- hafnium dioxide (Pca21), F_O-F_O pair, charge +1, spin 1/2, on the O site with 3 Hf at a mean 2.10 Å and the O site with 3 Hf at a mean 2.10 Å, about C1 symmetry, nucleus: O with 4 Hf at 2.12 to 2.22 Å, 2.12 Å from the atom with the most spin: PBEsol on HSE06 geometries (remark: this charge is never the stable one; the electron may be partly the host's own) isotropic ¹⁷O hyperfine coupling a -5.53 MHz, axial ¹⁷O hyperfine coupling b (A∥ = a + 2b) -6.90 MHz, quadrupole coupling eQVzz/h of ¹⁷O 0.86 MHz, net spin on the atom (in its Voronoi cell) 0.090 electrons
- sapphire (aluminium oxide), Mg_Al-Mg_Al pair, charge -1, spin 1/2, about C1 symmetry, nucleus: O with 2 Al at 1.83 to 1.95 Å and 2 Mg at 2.02 to 2.29 Å, with the most spin: DFT-HSE06 isotropic ¹⁷O hyperfine coupling a -43.9 MHz, axial ¹⁷O hyperfine coupling b (A∥ = a + 2b) -115 MHz, quadrupole coupling eQVzz/h of ¹⁷O -13.4 MHz, field-gradient asymmetry η 0.09, net spin on the atom (in its Voronoi cell) 0.745 electrons, net s spin on the atom (in its PAW sphere) 0.011 electrons
- monoclinic zirconium oxide, Pd_Zr, charge -1, spin 1/2, about C1 symmetry, nucleus: O with 3 Zr at 2.15 to 2.36 Å and 1 Pd at 2.19 Å, 2.19 Å from the atom with the most spin: DD-PBE0 on HSE06 geometries isotropic ¹⁷O hyperfine coupling a -12.3 MHz, axial ¹⁷O hyperfine coupling b (A∥ = a + 2b) -2.79 MHz, quadrupole coupling eQVzz/h of ¹⁷O -3.40 MHz, net spin on the atom (in its Voronoi cell) 0.013 electrons